{"compound": "half-Heusler LiZnP(110)/tetragonal Cu2ZnGeSe4(001) interface", "method": "r2SCAN+rVV10", "work of separation W_sep [J m⁻²]": 0.628, "minimum distance across the interface d_min [Å]": 2.27, "interface dipole [eV]": -0.401}